{"compound": "layered hexagonal (held flat) AlN with B on 8.33% of the cation sites", "system": "stress-free, one quasi-random Al44B4N48 cell", "method": "HSE06 on r2SCAN+rVV10 geometries", "remark": "not checked against measurements", "relative energy (wurtzite phase = 0) [meV per formula unit]": 271.3}
{"compound": "β-Si3N4(0001) with 6.0 NH2 and 6.0 NH per nm²", "system": "etch step (*N)2(*NH)Si(CH3) + HF(g) → (*N)2SiF(CH3)···*NH2 (HF adding across the Si-N back bond (to *NH)), 1.50 nm² cell", "method": "HSE06-D3(BJ)//r2SCAN+rVV10 with a CCSD(T) cluster correction", "remark": "r2SCAN+rVV10 missed its lab check on barriers; a higher saddle may lie on the way", "activation energy Ea with respect to the adsorbed reactant state [eV]": 1.60, "transition state energy ETS referenced to the free reactants [eV]": 0.89, "reverse barrier [eV]": 0.24}
{"compound": "intermediate of the gas-phase ligand exchange Ir(acac)(CO)2 + AlCl3 → IrCl(CO)2 + Al(acac)Cl2", "system": "singlet, with both the old and the new bonds; acac: acetylacetonate", "method": "PBE0-D3(BJ)//ωB97X-D3(BJ)", "remark": "not checked against measurements", "enthalpy relative to the separated reactants at 298 K [kJ/mol]": -127.9}
{"compound": "hydroxylated α-Al2O3(0001) slab bearing 15.3 bridging OH per square nanometer of surface", "system": "band of the O-H stretch of OH bonded to two Al (the higher in wavenumber of 2 such; 2 modes per cell) at the reacting site before the step O-H* + Hf(OMe)4 → O-Hf(OMe)3* + MeOH, 1.4 nm² per periodic cell", "method": "rev-vdW-DF2", "mean bond distance of the stretching bonds [angstrom]": 0.968}
{"compound": "clean (100) surface of TiN", "system": "reaction HfCl4 → HfCl3* + Cl* at a full inhibitor layer of bis(dimethylamino)dimethylsilane (bound by SiMe2(NMe2)2 → SiC4H12N* + C2H6N*; 1.1 per nm²), in-plane cell area 1.78 nm²", "method": "optB88-vdW//r2SCAN+rVV10", "remark": "not checked against measurements; includes a rearrangement of the surface; its electronic state is in doubt; other bonds change too", "reaction energy from the separated reactants to the adsorbed products [eV]": -2.35}
{"compound": "CaAg", "space_group": "Cmcm, No. 63", "method": "TASK", "remark": "not checked against measurements", "specific Sharvin conductance, (001) plane [×10¹⁵ S/m²]": 0.627, "specific Sharvin conductance, (100) plane [×10¹⁵ S/m²]": 0.431, "specific Sharvin conductance, (010) plane [×10¹⁵ S/m²]": 0.481, "specific Sharvin conductance, (110) plane [×10¹⁵ S/m²]": 0.454, "specific Sharvin conductance, (101) plane [×10¹⁵ S/m²]": 0.577, "specific Sharvin conductance, (011) plane [×10¹⁵ S/m²]": 0.621}
{"compound": "charge-compensated Lu-doped tetragonal ZrO2 (P42/nmc) with Lu on 6.25% of cation sites and vacancies on 1.56% of O sites", "system": "epitaxially strained to the (001) plane of the polar phase at 0% biaxial strain, in its own lowest-energy orientation, single Zr30Lu2O63 SQS", "method": "DFT-PBEsol", "remark": "not checked against measurements", "tr(ε∞)/3": 5.46}
{"compound": "AlMe3 adsorbed on amorphous SiO2 with 2.1 OSiMe3 and 2.1 OH per nm²", "system": "undissociated, 0.69 molecules/nm²", "method": "r2SCAN+rVV10", "remark": "distant slab atoms move, so it may depend on the cell's size; one small patch, and a learned potential made the glass; the surface is metastable, as it has a lower form", "E_def(surface) [eV]": 0.23, "energy cost of distorting the adsorbate from its free geometry to its adsorbed geometry [eV]": 0.30, "E_int between the deformed adsorbate and surface [eV]": -1.66, "Ec^nl contribution to E_ads [eV]": -0.40}
{"compound": "surface reaction CH2CNHC_ads → CH2CNC_ads + H_ads on single-crystal Co(0001)", "method": "optB88-vdW//rev-vdW-DF2", "remark": "the same calculation in rev-vdW-DF2 missed its lab check", "reaction barrier measured from the adsorbed reactant [eV]": 1.21}
{"compound": "amorphous InGaZnO4 surface at a coverage of 6.9 OH per nm²", "system": "N atom (bonded to 2 C and Zr, and to Ga of the surface; N-C 1.47 to 1.48 Å, N-Zr 2.26 Å, N-surface Ga 2.07 Å) of intact adsorbed ZrCp(NMe2)3, at a coverage of 0.86/nm²", "method": "r2SCAN on r2SCAN+rVV10 geometries", "remark": "one small patch, and a learned potential made the glass; the surface is metastable, as it has a lower form; at best metastable, as a reacted form is lower", "Bader atomic charge q(N) in the electronic ground state [e]": -1.28, "Bader charge of N with the core hole (hole charge included) [e]": -1.21, "adsorbate Bader electron gain in the core-hole state (overstates charge transfer)": 0.23}
{"compound": "V3B2", "space_group": "P4/mbm", "system": "averaged over orientations, single crystal with fully diffuse surfaces", "method": "PBEsol + a Boltzmann size-effect model", "remark": "not checked against measurements; its bulk resistivity comes from a calculation that missed its lab check", "electrical resistivity as a 5 nm thin film at 295 K [μΩ·cm]": 22.6, "electrical resistivity as a 10 nm thin film at 295 K [μΩ·cm]": 16.3, "electrical resistivity as a 20 nm thin film at 295 K [μΩ·cm]": 12.9, "electrical resistivity as a 50 nm thin film at 295 K [μΩ·cm]": 10.7}
{"compound": "a-In–Ga–Zn–O with cation ratio In:Ga:Zn = 4:2:3", "system": "In atom (bonded to 6 O at 2.11 to 2.42 Å), pristine structure from quench run 4", "method": "HSE06 on r2SCAN geometries", "remark": "such values missed their lab check, which had only other elements; a learned potential made the glass", "indium-115 quadrupolar coupling C_Q [MHz]": 279}
{"compound": "Si–O bond cleavage in the silicon oxynitride cluster model Si(NH2)2(OH)-OSiH3 by F⁻ in aqueous solution", "system": "3 added explicit waters, c(etchant) = 1 mol/L, along the associative path", "method": "DLPNO-CCSD(T)/CBS//B3LYP-D4 plus ωB97M-V/SMD solvation", "remark": "this method missed its lab check", "relative Gibbs energy of the pre-reactive complex (25 °C, separated reactants as zero) [kJ/mol]": 30.1, "G_rel of the 1st TS (forming Si–F bond, 25 °C, zero at separated reactants) [kJ/mol]": 62.8, "free energy ΔG of the reaction intermediate referenced to infinitely separated reactants (adduct, 25 °C) [kJ/mol]": 30.3, "free energy of the second transition state (Si–O bond breaking) relative to the isolated reactants at 25 °C [kJ/mol]": 70.9, "G_rel of the product complex (25 °C, reference: infinitely separated reactants) [kJ/mol]": 16.2}
{"compound": "gaseous ScMe2(OH)⁻", "system": "doublet, anion of: hydroxodimethylscandium", "method": "ωB97X-D3(BJ)", "Hirshfeld atomic charge of Sc [e]": 0.14, "net Hirshfeld charge of each methyl (CH3) ligand [e]": -0.40, "sum of Hirshfeld atomic charges over the OH ligand [e]": -0.35, "integrated spin density on the Sc atom (Hirshfeld partitioning)": 0.89, "Hirshfeld ρs per Me ligand": 0.04, "unpaired spin population on the hydroxyl ligand from Hirshfeld analysis": 0.02}
{"compound": "w-AlN with 6.25% O on the anion sublattice and 2.08% compensating vacancies on the cation sublattice", "system": "(0001) film at -3% biaxial strain, Al47N45O3 cell, single domain", "method": "r2SCAN+rVV10", "remark": "this method missed its lab check", "piezoelectric modulus d33,f of a laterally clamped film along the surface normal [pm/V]": 2.21}
{"compound": "bixbyite In2O3", "space_group": "Ia-3", "system": "Cu on In's site, charge +1, spin 3/2, on the In site with 6 O at a mean 2.18 Å, about C1 symmetry, nucleus: In with 5 O at 2.09 to 2.18 Å, 3.49 Å from the atom with the most spin", "method": "DFT-HSE06", "remark": "the ground state is unsure; the isotropic part lacks core polarization", "smallest-magnitude principal component of the indium-115 hyperfine interaction [MHz]": -86.2, "principal ¹¹⁵In hyperfine coupling constant of intermediate magnitude [MHz]": -88.3, "largest-magnitude principal component of the indium-115 hyperfine interaction [MHz]": -89.6}
{"compound": "gas-phase dissociative electron attachment e⁻ + CoMe(CO) → CoMe⁻ + CO", "method": "CCSD(T)//ωB97X-D3(BJ)", "remark": "not checked against measurements; a ground state's spin is unsure", "thermochemical onset at 0 K [eV]": 0.92}
{"compound": "amorphous In-Zn oxide (In:Zn = 5:1)", "system": "O atom (bonded to 3 In; 3.81 Å from the defect) at interstitial H (charge +1; as a hydroxyl; nearest metals In at 2.5 Å, In at 2.6 Å, In at 2.7 Å, In at 2.9 Å and In at 3.0 Å)", "method": "LAK on r2SCAN geometries", "remark": "such values missed their lab check; a learned potential made the glass", "¹⁷O quadrupole coupling C_Q (eQV_zz/h) [MHz]": 3.71}
{"compound": "HfN", "space_group": "Fm-3m, No. 225", "system": "vacancy-mediated migration of lithium, substitutional on the Hf site, paired with V_Hf", "method": "RPBE on r2SCAN geometries", "remark": "the same calculation in r2SCAN missed its lab check", "diffusion activation energy at constant vacancy concentration [eV]": 3.40}
{"compound": "[Mn(HO2)(H2O)5]²⁺(aq)", "system": "octahedral, quintet, ligand bound by 1 O, protonated at O; ligand, in any protonation state: peroxide", "method": "B3LYP-D4/C-PCM with no outer waters", "remark": "spin-contaminated", "harmonic frequency of the highest-energy normal mode [cm⁻¹]": 3812}
{"compound": "Mo5Si3", "space_group": "I4/mcm, No. 140", "system": "molybdenum-on-silicon-site plus silicon monovacancy pair", "method": "PBEsol + transition-state theory with r2SCAN vibrations", "remark": "the same calculation in r2SCAN missed its lab check on diffusion in compounds", "log10 Dd ∥ c (defect diffusivity in cm²/s, T = 300 °C)": -35.0}
{"compound": "Mo(NH3) on β-Mo2N(001) with both Mo and N atoms in the terminating layer", "method": "rev-vdW-DF2", "shortest bond from adsorbate Mo to surface Mo [angstrom]": 2.53, "length of the Mo–N bond in the adsorbed state [angstrom]": 2.24, "length of the N–H bond in the adsorbed state [angstrom]": 1.02}
{"compound": "lone Al adatom on an Zn-doped Al(111) surface (1/4 of top-layer sites substituted)", "method": "transition-state theory on PBEsol with r2SCAN+rVV10's prefactor", "remark": "not checked against measurements; the added element's arrangement is assumed; only a scale, as the barrier is under 3 kT", "jump rate per path along the easiest diffusion direction at 400 °C [s⁻¹]": 2.9e+11}
{"compound": "antipolar orthorhombic (Pbca) Hf0.5Zr0.5O2 with Bi on 12.5% of the cation sites and compensating vacancies on 3.12% of the O sites", "system": "stress-free, one quasi-random Hf14Zr14Bi4O62 cell", "method": "HSE06 on r2SCAN+rVV10 geometries", "remark": "not checked against measurements", "shift of the highest occupied level from its position in the polar Pca2_1 phase, using anion alignment [eV]": 0.06, "CBO with respect to the polar Pca21 phase, aligned at the anions [eV]": 0.11}
{"compound": "gas-phase dissociative electron attachment e⁻ + SiBr(OMe) → Si(OMe) + Br⁻", "method": "CCSD(T)//ωB97X-D3(BJ)", "remark": "not checked against measurements", "thermochemical onset at 0 K [eV]": 0.64}
{"compound": "H-covered Ge(001)-2×1", "system": "reaction Sn (second layer) + Ge (top layer) → Sn (top layer) + Ge (second layer) (direct exchange between the top two layers; the two bonded atoms swap places directly, with no adatom or vacancy to help), 2.56 nm² cell", "method": "HSE06-D3(BJ)//r2SCAN+rVV10", "remark": "not checked against measurements", "activation energy Ea [eV]": 2.89, "reverse barrier [eV]": 2.85, "Ea,overall (largest energy increase from any state to a later one) [eV]": 2.89}
{"compound": "a-In–Ga–Zn–O with cation ratio In:Ga:Zn = 2:2:1", "system": "O atom (bonded to 2 In, 1 Ga and 1 Zn at 1.91 to 2.37 Å), pristine structure from quench run 2", "method": "LAK on r2SCAN geometries", "remark": "such values missed their lab check; a learned potential made the glass", "¹⁷O quadrupole coupling C_Q (eQV_zz/h) [MHz]": 2.61}
{"compound": "a regular Si-O bond near the interface of monoclinic HfO2(001) on amorphous SiO2", "system": "0.6 Å into the amorphous SiO2 from interface 1, total charge 0, reaction: Si-O + H2 → Si-H + H-O", "method": "r2SCAN + harmonic transition-state theory", "remark": "one path at one site in one model; the bonds that change differ from those named; may include a change elsewhere in the stack; more than one step, with one saddle converged; only H's modes are counted, with one too many at the saddle; no tunnelling; not checked against measurements", "factor by which the forward reaction is faster with hydrogen than with deuterium at 125 °C": 0.4, "factor by which the forward reaction is faster with hydrogen than with deuterium at 400 °C": 0.8, "hydrogen-to-deuterium isotope effect on the backward reaction rate at 125 °C": 1.2, "hydrogen-to-deuterium isotope effect on the backward reaction rate at 400 °C": 1.1}
{"compound": "wurtzite Al0.67Sc0.33N with compensating vacancies on 2.08% of the cation sites and compensating vacancies on 2.08% of the N sites", "system": "stress-free, one quasi-random Al31Sc16N47 cell", "method": "DFT-r2SCAN", "a-axis lattice parameter [angstrom]": 3.280, "lattice constant c [angstrom]": 4.981}
{"compound": "NH3 adsorbed on fluorinated anatase TiO2(001), with 4.7 terminal F per nm²", "system": "undissociated, 0.78 molecules/nm²", "method": "rev-vdW-DF2//r2SCAN+rVV10", "remark": "not checked against measurements; the real surface's reconstruction is left out", "Ead (negative values indicate attraction to the surface) [eV]": -1.15}
{"compound": "a free-standing (111) film of 8 cation layers cut from polar orthorhombic (Pca21) Hf0.5Zr0.5O2", "system": "polar axis c, Hf and Zr in alternate planes, with 4 × (O replaced by 2 F) on each face per 45 Å² cell", "method": "LDA on r2SCAN+rVV10 geometries", "remark": "not checked against measurements", "parent-crystal ΔE vs. bulk monoclinic (P21/c) [meV per cation]": 43.3, "E_vac(P+ face) − E_vac(P− face) [eV]": -2.57}
{"compound": "gas-phase reaction CH3C(O)OH + SiH(NH2)3 → H2 + Si(NH2)3(OC(O)(CH3))", "system": "second reactant: a molecular model of a hydride on nitride; surface modeled: silicon nitride", "method": "transition-state theory with Eckart tunneling on PW6B95-D3(BJ)//ωB97X-D3(BJ)", "remark": "not checked against measurements", "log10 k at 100 °C (high-pressure limit, k in cm³ molecule⁻¹ s⁻¹)": -25.8, "log10 k at 200 °C (high-pressure limit, k in cm³ molecule⁻¹ s⁻¹)": -23.7, "log10 k at 300 °C (high-pressure limit, k in cm³ molecule⁻¹ s⁻¹)": -22.3, "log10 k at 400 °C (high-pressure limit, k in cm³ molecule⁻¹ s⁻¹)": -21.3}